Calculated properties

amorphous InZnO_x (In/Zn = 1/1), Zn atom (bonded to 4 O; 3.46 Å from the defect) at an O vacancy (charge 0; the missing O was bonded to 1 In and 2 Zn; nearest metals Zn at 1.7 Å, In at 1.8 Å, Zn at 2.3 Å, Zn at 3.4 Å and Zn at 3.5 Å)
functional: LAK on r2SCAN geometries
remark: such values missed their lab check; a learned potential made the glass; the structure isn't a minimum in HSE06
nuclear quadrupole coupling constant C_Q of ⁶⁷Zn: 34.1 MHz

amorphous InGaZnO_x (In/Ga/Zn molar ratio 2/1/3), O atom (bonded to 1 Ga and 3 Zn at 1.85 to 2.06 Å), defect-free, quenched sample 3
functional: HSE06 on r2SCAN geometries
remark: such values missed their lab check; a learned potential made the glass
¹⁷O QCC (C_Q): -2.99 MHz

the reaction acac* → CH3CCHC(CH3)O* + O* on Al/Cu-terminated θ-CuAl2(101), acac: acetylacetonate
functional: harmonic transition-state theory on optB88-vdW//rev-vdW-DF2
remark: the same calculation in rev-vdW-DF2 missed its lab check on barriers
200 °C forward rate constant, log10(k/s⁻¹): 8.2
300 °C forward rate constant, log10(k/s⁻¹): 8.8
400 °C forward rate constant, log10(k/s⁻¹): 9.1

α-Al$_{2}$O$_{3}$ (space group #167), Ir$_{\mathrm{i}}$ center, charge +2, spin 1/2, about Ci symmetry, nucleus: Al with 6 O at 1.81 to 2.09 Å, 2.87 Å from the atom with the most spin, mean of 2 alike
functional: PBEsol on HSE06 geometries
²⁷Al C$_{Q}$: 2.77 MHz
net spin within the atom's Voronoi cell: -0.001 electrons

monoclinic ZrO2 (space group P21/c), Mg on Zr's site next to Y on Zr's site, charge 0, spin 1/2, about C1 symmetry, nucleus: Zr with 7 O at 2.11 to 2.28 Å, 3.12 Å from the atom with the most spin
functional: DD-PBE0 on HSE06 geometries
remark: the isotropic part lacks core polarization
Zr-91 spin-dipolar hyperfine constant A$_{dip}$ (A∥ = A$_{iso}$ + 2A_dip): -0.50 MHz

reaction in water in which H$_{2}$O$_{2}$, acting with HCl, oxidizes the Ge–Si bond of GeH$_{2}$(OH)-SiH$_{3}$ (a molecular model of SiGe), 3 further explicit waters, etchant at 1 mol/L, its parts already together, multistep oxidation
functional: ωB97M-V/SMD//B3LYP-D4
remark: this method missed its lab check
electronic energy of the pre-reaction complex with respect to the separated reactants: -46.7 kJ mol⁻¹
electronic energy of the first transition structure (Si–O formation accompanied by H transfer) measured from the reactants at infinite separation: 9.2 kJ mol⁻¹
electronic energy of the first intermediate relative to the separated reactants (with the bond whole): 7.0 kJ/mol
electronic energy of the second intermediate relative to the separated reactants (with the bond broken and nothing in its place): -1.4 kJ/mol
electronic energy of the third transition state relative to the separated reactants (Ge-O forms, O-O breaks and H transfer): 40.5 kJ/mol
electronic energy of the post-reaction complex with respect to the separated reactants: -507.6 kJ mol⁻¹

amorphous InGaZnO_x (In/Ga/Zn molar ratio 3/2/1), In atom (bonded to 6 O; 3.69 Å from the defect) at an O vacancy holding one H (charge +1; as H on metal; the missing O was bonded to 1 In, 2 Ga and 1 Zn; nearest metals Ga at 1.9 Å, In at 2.4 Å, Zn at 2.5 Å, Ga at 2.6 Å and Ga at 3.5 Å)
functional: r²SCAN
remark: such values missed their lab check, which had only other elements; a learned potential made the glass
QCC C_Q for In-115: -101 MHz
η$_{Q}$: 0.51

dissociation of [Cr(C$_{6}$H$_{4}$O$_{2}$)(H$_{2}$O)$_{4}$]⁺ into [Cr(C$_{6}$H$_{4}$O$_{2}$)(OH)(H$_{2}$O)$_{3}$] and H⁺ in aqueous solution, ligand, in any protonation state: catecholate
functional: ωB97M-V/SMD//B3LYP-D4 with 12 explicit outer waters
remark: this method missed its lab check; the method's mean absolute error on like measurements is 1.6 log units
pK_a at 25 °C: 6.3
standard Gibbs free energy of reaction at 25 °C: 36.1 kJ mol⁻¹

the product complex of the gas-phase protolysis Al(CH3CH(CH3)O)(CH3)2 + CH3C(O)OH → Al(CH3C(O)O)(CH3)2 + CH3CH(CH3)OH, singlet
functional: ωB97X-D3(BJ)
d(Al–O) for the bond broken by the reaction: 1.90 Å
bond order (Mayer) of the Al–O bond broken on going from reactants to products: 0.60
d(H–O) for the bond broken by the reaction: 2.42 Å
bond order (Mayer) of the H–O bond broken on going from reactants to products: 0.00
Al–O distance (bond formed in the reaction): 1.83 Å
Mayer bond order (MBO) of the Al–O bond created during the reaction: 0.75

wurtzite Zn0.67Mg0.33O with Ga on 8.33% of the cation sites and compensating vacancies on 4.17% of the cation sites, stress-free, one quasi-random Zn26Mg16Ga4O48 cell
functional: r2SCAN+rVV10
(Z*$_{11}$ + Z*$_{22}$)/2 of O, mean, with axis 3 along c: -1.95 e
mean transverse (Born) effective charge Z*$_{T}$ of O for displacement and polarization along c: -2.01 e

Mo substituting for Ni at the (101) twin boundary in MnP-type NiSi, 1.98 solute atoms per nm²
functional: PBEsol
remark: a lower structure may exist; the solute changed the boundary's structure; the functionals differ on the solute's moment
magnetic moment of the Mo impurity: 0.00 μB

HfO$_{2}$/InAs(001) stack (In-terminated substrate), added Si atom (bonded to 2 O at 1.67 to 1.68 Å and 1 As at 2.42 Å; 0.1 Å into the InAs from the interface) at an In dangling bond (backed by two As and one O) with Si in place of the In (charge +1; spin moment 1 μB; 0.1 Å into the InAs from the interface) in a stack
functional: HSE06
remark: one small model of the interface
q$_{IAO}$(Si) in the ground state: 0.97 e